Compound & Symmetry & System & Method & Remark & Result \\
\hline
gaseous SbH2(NiPr2) & - & name: (diisopropylamido)dihydridoantimony & G0W0@ωB97X-D3(BJ)//ωB97X-D3(BJ) & not checked against measurements & E$_B$ of occupied level 2 (numbered from the HOMO, degenerate levels grouped) 9.2 eV; E$_B$ of occupied level 3 (numbered from the HOMO, degenerate levels grouped) 11.3 eV; E$_B$ of occupied level 4 (numbered from the HOMO, degenerate levels grouped) 11.8 eV; E$_B$ of occupied level 5 (numbered from the HOMO, degenerate levels grouped) 11.9 eV; E$_B$ of occupied level 6 (numbered from the HOMO, degenerate levels grouped) 12.1 eV; E$_B$ of occupied level 7 (numbered from the HOMO, degenerate levels grouped) 12.7 eV \\
amorphous Ru36Ta54C10 & - & melt-quenched & r2SCAN on PBEsol geometries & a learned potential made the glass & approximate ruthenium share of the summed partial densities of states at the Fermi energy 44 %; approximate tantalum share of the summed partial densities of states at the Fermi energy 55 %; approximate carbon share of the summed partial densities of states at the Fermi energy 1 % \\
4H-SiC & P63mc & B on Si's site next to C on Si's site, 4H polytype, charge 0, spin 1/2, on the quasi-cubic site of Si and the quasi-cubic site of Si, about C1 symmetry, nucleus: C with 4 Si at 1.88 to 1.90 Å, 2.94 Å from the atom with the most spin & DD-PBE0 on HSE06 geometries & - & carbon-13 contact hyperfine coupling 13.2 MHz; b(¹³C) (where A∥ = a + 2b) 5.15 MHz; Voronoi spin population of the atom 0.045 electrons \\
triclinic Ge$_4$SeS$_3$ & P-1, No. 2 & Be replacing Ge, ordered alloy, site 2i (3 × S, avg. 2.44 Å), optimal growth for this defect, Δμ(Be) = -1.87 eV, Δμ(Ge) = 0 eV vs. pure elements & r2SCAN+rVV10 with HSE06 band edges & a lower state may be missing; not checked against measurements & defect formation energy at the valence band maximum (q = 0) 0.95 eV; defect formation energy at the valence band maximum (q = -2) 3.95 eV; defect formation energy E^f for a mid-gap Fermi level 0.95 eV \\
monoclinic zirconium oxide & P2$_1$/c, No. 14 & Al–La defect pair (Al$_{Zr}$–La$_{Zr}$), charge -1, spin 1/2, about C1 symmetry, nucleus: O with 3 Zr at 2.05 to 2.14 Å, 4.8 Å from the atom with the most spin & r2SCAN on HSE06 geometries & this charge is never the stable one & eQV_zz/h at the ¹⁷O nucleus -0.40 MHz; Voronoi spin population of the atom 0.021 electrons \\
corundum (aluminium oxide) & - & Ca–Ge defect pair (Ca$_{Al}$–Ge$_{Al}$), ground-state configuration in each charge state & HSE06 & the supercell may bias an open shell's anisotropy; not checked against measurements & lowest principal value of the defect elastic dipole, q = +2, Fermi energy at the valence-band maximum (expansion positive) 16.3 eV; intermediate principal value of the elastic dipole tensor (positive = expansive) for charge state +2, Fermi level at the VBM 21.5 eV; highest elastic dipole principal value for the defect with charge +2, Fermi level at the top of the valence band (expansion positive) 34.1 eV \\
surface reaction N$_2$H$_4$(ads) → 2 NH$_2$(ads) on Mo(321) with 2.4 preadsorbed Cp ligands per nm² & - & cell cross-section 1.67 nm^2 & r2SCAN+rVV10//rev-vdW-DF2 & not checked against measurements; the layer rearranges into a lower form than its reference; the layer has a lower arrangement that the search missed & reaction energy relative to isolated adsorbed species, without coadsorbate interactions -3.47 eV \\
hexagonal niobium diboride (NbB$_2$) & P6/mmm, No. 191 & one extra Mo atom, having replaced one B by kick-out, that B pushed off its site & r2SCAN & - & magnetic moment on the Mo atom 0 μ_B; relaxation volume 26.7 Å^3; minimum Mo-B distance 2.02 Å \\
baddeleyite-type hafnium dioxide & - & C–Ti defect pair (C$_{O}$–Ti$_{Hf}$), charge -1, spin 1/2, on the O site with 4 Hf at a mean 2.20 Å, about C1 symmetry, nucleus: Hf with 6 O at 2.03 to 2.26 Å and 1 C at 2.34 Å, 2.34 Å from the atom with the most spin & PBEsol on HSE06 geometries & hardly checked against measurements for such a metal; this charge is never the stable one; the isotropic part lacks core polarization & A$_{iso}$(¹⁷⁷Hf) 83.7 MHz; ¹⁷⁷Hf anisotropic hyperfine parameter b (A∥ = a + 2b) 13.0 MHz \\
β-Si$_3$N$_4$(0001) (NH$_2$: 6.0 nm⁻², NH: 6.0 nm⁻²) & - & band of the Si-N stretch of NH bonded to Hf and Si (one mode per cell) at the reacting site before the step N-Hf(NH2)(NEtMe)2* + NH3 → N-Hf(NH2)2(NEtMe)* + HNEtMe (earlier: Hf(NEtMe)4 binds at N-H and loses NEtMe as HNEtMe, then NH3 replaces the grafted group's NEtMe with NH2, releasing HNEtMe), supercell cross-section 1.5 nm² & PBEsol & not checked against measurements & I$_{IR}$ per cell (E ⊥ surface) 59 km/mol \\
gallium(III) antimonide (GaSb) & - & Pb replacing Ga & DD-RSH-CAM & an unsure finite-size correction; a charge may not be stable; this method missed its lab check on levels & ZPL energy for hole capture by the 0 charge state 0.85 eV \\
Ru-decorated Σ7(321)/[-111] STGB in fcc-Ir & - & substitutional (Ir replaced), solute loading 3.62 atoms per nm² & PBEsol + Landauer transport & the same calculation in r2SCAN missed its lab check on pure metals' clean boundaries; the solute hardly binds there; the solute's site lies off the boundary plane; may not be converged & change in specific resistance relative to the clean grain boundary 0.062 fΩ m²; area-specific resistance 0.785 fΩ m²; electron reflection coefficient R (mean) 61.3 %; area-normalised Landauer conductance, G/A 0.7806 ×10¹⁵ S/m² \\
anatase titanium(IV) oxide & I4$_1$/amd, No. 141 & Cr replacing Ti, charge +1, spin 1/2, about Cs symmetry, nucleus: O with 1 Cr at 1.78 Å and 2 Ti at 2.02 to 2.03 Å, 1.78 Å from the atom with the most spin & HSE06 & - & ¹⁷O HFC principal value A$_{ii}$ (lowest in magnitude) 7.06 MHz; oxygen-17 hyperfine interaction tensor eigenvalue with the middle absolute value -11.4 MHz; ¹⁷O A-tensor eigenvalue of largest magnitude 18.9 MHz; core-polarization contribution to the ¹⁷O isotropic hyperfine coupling constant -5.30 MHz \\
a shorted capacitor of wurtzite Zn0.67Mg0.33O (0001) between Ru(0001) electrodes & - & 8 cation planes thick, ordered alloy with zigzag chains of the rarer cation, hcp Ru strained to fit the film, abrupt single-domain model, planes counted from the interface that the polarization points away from & r2SCAN+rVV10 & not checked against measurements & out-of-plane polar displacement of cations relative to anions in cation layer 7 0.63 Å; out-of-plane polar displacement of cations relative to anions in cation layer 8 0.69 Å \\
amorphous SiO2 with 4.1 OH per nm² & - & etch step (*O)SiF3 + Cl2(g) → *OCl + SiClF3(g) (Cl2 breaking the last Si-O back bond; once the site has reacted with 2 HF), at the Si that starts bonded to F at 1.56, F at 1.57, F at 1.57 and O at 1.60 Å, whose 1.60 Å bond breaks, 1.45 nm² cell & r2SCAN+rVV10 & not checked against measurements; one patch of a glass that a learned potential made; one site of one small amorphous model; the surface is metastable, as it has a lower form & ΔE$_{ads}$ prior to reaction (< 0 when bound) -0.30 eV; overall reaction energy (isolated reactants to isolated products) 1.51 eV; reaction energy from separated reactants to separated products at the most favorable site found 1.44 eV; final-state energy relative to the separated reactants (products still adsorbed) 1.26 eV; E$_{des}$ of the gaseous product 0.26 eV \\
amorphous form of In$_2$O$_3$ & - & O atom (bonded to 4 In; 2.83 Å from the defect) at interstitial H (charge +1; as a hydroxyl; nearest metals In at 2.6 Å, In at 2.7 Å, In at 2.8 Å, In at 2.9 Å and In at 2.9 Å) & r2SCAN & not checked against measurements; a learned potential made the glass; without the cell's charged background, about 0.2 eV higher per unit of positive charge; with the core hole its sign may differ & initial-state O 1s core-level shift (CLS) from the mean O binding energy in the defect-free film 0.38 eV; initial-state O 1s core-level binding energy shift relative to the same atom in the defect-free structure 0.11 eV \\